Task: estimate the r²SCAN-L result for BeZn3Hg2S5Se (space group Cm).
Answer: conduction-band effective mass 0.15 m_e

Task: estimate the mBJ result for Ga2Al2NP3 (space group C2).
Answer: conduction-band effective mass 0.28 m_e